{"compound": "Si(CH3)(N(C(CH3)(NCH3))(CH3)) adsorbate on a Ru(0001) slab", "method": "r2SCAN+rVV10//rev-vdW-DF2", "remark": "the same calculation in rev-vdW-DF2 missed its lab check", "formation energy relative to CH4(g), NH3(g), SiH4(g) and H2(g) [eV]": 1.43}
{"compound": "interstitial H near the interfaces of ZrO2 on an interfacial SiO2 layer on Si(001)", "system": "6.5 Å into the Si from interface 1, the upper (001) face of Si against SiO2, bonded to 2 Si at charge +1, bonded to 1 Si at charge -1, Fermi level at the VBM of Si, against H2 molecules", "method": "r2SCAN meta-GGA", "remark": "one site in one model; its depth differs with its charge; not checked against measurements", "formation energy of the defect with charge q = +1 [eV]": 1.02}
{"compound": "CNH2 adsorbed on Al-terminated θ-CuAl2(001)", "method": "optB88-vdW//rev-vdW-DF2", "remark": "the same calculation in rev-vdW-DF2 missed its lab check", "formation energy taking CH4(g), NH3(g) and H2(g) as reference states [eV]": 1.62}
{"compound": "NiCp adsorbed on Ni/Si-terminated NiSi(010) (axes b < a < c)", "method": "rev-vdW-DF2", "remark": "this method missed its lab check", "E_form (ref. Ni(s), CH4(g), H2(g)) [eV]": 4.00}
{"compound": "Ti(CH3CH(CH3)OH)(CH3CH(CH3)O)N adsorbed on N/Ti-terminated TiN(100)", "method": "optB88-vdW//rev-vdW-DF2", "remark": "the same calculation in rev-vdW-DF2 missed its lab check", "E_f [Ti(s)/CH4(g)/H2O(g)/NH3(g)/H2(g) references] [eV]": 0.72}
{"compound": "interstitial molecular N2 in low-density amorphous InGaZnO4 (ρ = 5.24 g/cm³)", "system": "site: beside a void, form at q = 0: N2 molecule, metal bonds: none on either N, E_C − E_F = 0 eV, reference: N2(g)", "method": "HSE06 hybrid DFT", "remark": "a learned potential made the glass; not checked against measurements; without dispersion; one site in one model", "formation energy at charge 0 [eV]": -0.01}
{"compound": "Mo2N(001) slab (β phase, Mo/N termination) with Mo(NH2)(PF3) adsorbed", "method": "RPBE//rev-vdW-DF2", "remark": "the same calculation in rev-vdW-DF2 missed its lab check; some starts fell apart, so it may be short-lived", "E_f [Mo(s)/HF(g)/PH3(g)/NH3(g)/H2(g) references] [eV]": -0.86}
{"compound": "Ir(cyclo[C(CHCH3)CHCHCHCH]) adsorbed on Al/Ir-terminated IrAl(110)", "method": "optB88-vdW//rev-vdW-DF2", "remark": "the same calculation in rev-vdW-DF2 missed its lab check", "E_form (ref. Ir(s), CH4(g), H2(g)) [eV]": 6.91}
{"compound": "CHCHCHCHC on Si-terminated TiSi(210) (b < c < a setting)", "method": "optB88-vdW//rev-vdW-DF2", "remark": "the same calculation in rev-vdW-DF2 missed its lab check", "formation energy relative to CH4(g) and H2(g) [eV]": 5.16}
{"compound": "vacant O site near the boundary between non-crystalline Al2O3 and non-crystalline InGa3Zn2O8", "system": "d = 4.0 Å from interface 1 into a-InGa3Zn2O8, first shell 2 Ga / 1 In, E_F = E_V (a-InGa3Zn2O8), μ ref. O2 molecule", "method": "HSE06 hybrid DFT", "remark": "one site in one model; not checked against measurements", "formation energy of the defect with charge q = +1 [eV]": 1.69, "formation energy of the defect with charge q = 0 [eV]": 3.83}
{"compound": "NH2 adsorbate on Ir(111)", "method": "rev-vdW-DF2", "remark": "this method missed its lab check", "formation energy relative to NH3(g) and H2(g) [eV]": -0.50}
{"compound": "interstitial oxygen in amorphous indium gallium zinc oxide (In:Ga:Zn = 5:1:3)", "system": "site hosting a peroxo group at defect charge 0, one O neighboring Zn at 2.03 Å and In at 2.18 and 2.65 Å, its partner In at 2.10 and 2.16 Å, Fermi level at the bottom of the conduction band, with respect to 1/2 O2", "method": "r2SCAN meta-GGA", "remark": "a learned potential made the glass; not checked against measurements, and a related check on crystals missed; one site in one model", "formation energy at charge 0 [eV]": 0.98, "formation energy at charge -2 [eV]": -0.04}
{"compound": "CH2C(CH2)CCH adsorbed at the Ru/Si-terminated (110) face of CsCl-type RuSi", "method": "r2SCAN+rVV10//rev-vdW-DF2", "remark": "the same calculation in rev-vdW-DF2 missed its lab check", "formation energy relative to CH4(g) and H2(g) [eV]": 6.59}
{"compound": "N on O's site in amorphous In-Ga-Zn oxide (In:Ga:Zn = 3:2:1)", "system": "mean over sites, Fermi level at the conduction band minimum, against ½N2 and ½O2", "method": "HSE06 hybrid DFT", "remark": "a learned potential made the glass; not checked against measurements, and a related check on crystals missed", "formation energy at charge +1 [eV]": 5.50, "formation energy at charge -1 [eV]": 3.78}
{"compound": "Ta((CH3)3CNH2)N adsorbed on N-terminated ε-TaN(10-11)", "method": "RPBE//rev-vdW-DF2", "remark": "the same calculation in rev-vdW-DF2 missed its lab check", "reaction energy to form it from solid tantalum and gaseous CH4, NH3 and H2 [eV]": 2.33}
{"compound": "Al(acac) adsorbed on Al/Rh-terminated RhAl(110)", "system": "acac: acetylacetonate", "method": "RPBE//rev-vdW-DF2", "remark": "the same calculation in rev-vdW-DF2 missed its lab check", "reaction energy to form it from solid aluminum and gaseous CH4, H2O and H2 [eV]": 3.57}
{"compound": "N on O's site in amorphous In-Ga-Zn oxide (In:Ga:Zn = 2:1:1)", "system": "at an O site originally bonded to Zn at 1.92 Å, Zn at 2.02 Å, In at 2.09 Å, In at 2.15 Å, Fermi level at the conduction band minimum, against ½N2 and ½O2", "method": "HSE06 hybrid DFT", "remark": "a learned potential made the glass; not checked against measurements, and a related check on crystals missed; a single hole may be bound too weakly; one site in one model", "formation energy at charge 0 [eV]": 4.83}
{"compound": "SiH3SiH2_ad on the Si termination of tetragonal MoSi2(112) already bearing Mo adatoms at an areal density of 19.4 nm⁻²", "system": "supercell area of 1.24 nm²", "method": "optB88-vdW//rev-vdW-DF2", "remark": "the same calculation in rev-vdW-DF2 missed its lab check on clean surfaces; a pose with a barely broken bond is lower; an adsorbed state may be short-lived", "formation energy relative to SiH4(g) and H2(g) [eV]": -3.22, "change in adsorption energy relative to the clean surface (positive = weaker binding) [eV]": -2.28}
{"compound": "interstitial oxygen in amorphous indium gallium zinc oxide (In:Ga:Zn = 1:3:6)", "system": "Fermi energy at the conduction band edge, ½O2 reference, site relaxing to an O–O peroxide dimer in the 0 charge state, with Ga at 1.88 Å and Zn at 2.04 Å on one end, Ga at 1.99 Å and Zn at 2.00 Å on the other", "method": "HSE06 hybrid DFT", "remark": "a learned potential made the glass; not checked against measurements, and a related check on crystals missed; a single hole may be bound too weakly; one site in one model; a lower form of another sort isn't counted", "formation energy at charge -1 [eV]": 0.76}
{"compound": "Ti(CH3CH(CH3)O)3 adsorbate on the Al-terminated Al3Ti(110) slab", "method": "rev-vdW-DF2", "remark": "this method missed its lab check", "reaction energy to form it from solid titanium and gaseous CH4, H2O and H2 [eV]": 0.61}
{"compound": "nitrogen incorporated in place of oxygen in an amorphous oxide of In, Ga and Zn in the atomic ratio 2:1:2", "system": "O site with d(O–Ga) = 1.90 Å and d(O–Zn) = 2.05, 2.05, 2.05 Å in the defect-free cell, ε_F at CBM, μ = ½E(N2) and ½E(O2)", "method": "DD-PBE0", "remark": "a learned potential made the glass; not checked against measurements, and a related check on crystals missed; a single hole may be bound too weakly; one site in one model", "formation energy at charge 0 [eV]": 4.58}
{"compound": "SiCl2I adsorbed on Si-terminated ZrSi2(021) (axes c < a < b)", "method": "rev-vdW-DF2", "remark": "this method missed its lab check", "formation energy relative to HCl(g), SiH4(g), HI(g) and H2(g) [eV]": -3.51}
{"compound": "CH2CHCHCHO adsorbate on Rh(111)", "method": "r2SCAN+rVV10//rev-vdW-DF2", "remark": "the same calculation in rev-vdW-DF2 missed its lab check; the slab's lower magnetic state isn't used", "formation energy taking CH4(g), H2O(g) and H2(g) as reference states [eV]": 3.43}
{"compound": "CH2CH on Co/Si-terminated CoSi2(110)", "method": "optB88-vdW//rev-vdW-DF2", "remark": "the same calculation in rev-vdW-DF2 missed its lab check", "formation energy relative to CH4(g) and H2(g) [eV]": 1.47}
{"compound": "atomic C surface species on the Si-terminated (110) face of Mo3Si", "method": "RPBE//rev-vdW-DF2", "remark": "the same calculation in rev-vdW-DF2 missed its lab check", "formation energy relative to CH4(g) and H2(g) [eV]": 2.74}
{"compound": "Cl on O's site in amorphous In-Zn oxide (In:Zn = 1:1)", "system": "mean over sites, Fermi level at the conduction band minimum, against ½Cl2 and ½O2", "method": "HSE06 hybrid DFT", "remark": "a learned potential made the glass; not checked against measurements; the sites that gave a value needn't be typical; some sites trap no further electrons; some of its traps are shallow in r2SCAN, and may ionise in a larger cell", "formation energy at charge -1 [eV]": 3.31}
{"compound": "CH3N(CH)CH3 on Al/Ni-terminated NiAl(110)", "method": "optB88-vdW//rev-vdW-DF2", "remark": "the same calculation in rev-vdW-DF2 missed its lab check", "formation energy taking CH4(g), NH3(g) and H2(g) as reference states [eV]": 2.85}
{"compound": "near-interface Si vacancy in HfO2/Si(001)", "system": "0.3 Å into the Si from interface 1, the upper (001) face of Si against HfO2, at a site bonded to 2 O + 2 Si, Fermi level at the VBM of Si, against Si", "method": "r2SCAN meta-GGA", "remark": "one site in one model; not converged with the cell's size; not checked against measurements", "formation energy of the defect with charge q = -3 [eV]": 5.62}
{"compound": "O-precovered Mo(110) (10.7 O per nm²) with adsorbed BH2", "system": "supercell area of 1.12 nm²", "method": "rev-vdW-DF2", "remark": "this method missed its lab check on clean surfaces; the layer rearranges into a higher form than its reference, and a lower one may exist; the layer has a lower arrangement that the search missed", "formation energy relative to BH3(g) and H2(g) [eV]": -1.91, "change in adsorption energy relative to the clean surface (positive = weaker binding) [eV]": 0.55}
{"compound": "interstitial O in amorphous Ga-Zn oxide (Ga:Zn = 1:2)", "system": "at a site where it rests at charge 0 as a peroxide ion, with O bonded to Ga at 1.89 Å, Zn at 1.98 Å, and O bonded to Zn at 1.96 Å, Zn at 1.98 Å, Fermi level at the conduction band minimum, against ½O2", "method": "HSE06 hybrid DFT", "remark": "a learned potential made the glass; not checked against measurements, and a related check on crystals missed; a single hole may be bound too weakly; one site in one model", "formation energy at charge -1 [eV]": -0.42}
{"compound": "IrH(PF3)3 adsorbed on Si-terminated IrSi(011) (axes b < a < c)", "method": "r2SCAN+rVV10//rev-vdW-DF2", "remark": "the same calculation in rev-vdW-DF2 missed its lab check", "reaction energy to form it from solid iridium and gaseous HF, PH3 and H2 [eV]": -8.96}
{"compound": "BN(ads) on Al3Ta(110) with Al termination", "method": "r2SCAN+rVV10//rev-vdW-DF2", "remark": "the same calculation in rev-vdW-DF2 missed its lab check", "formation energy taking BH3(g), NH3(g) and H2(g) as reference states [eV]": -0.82}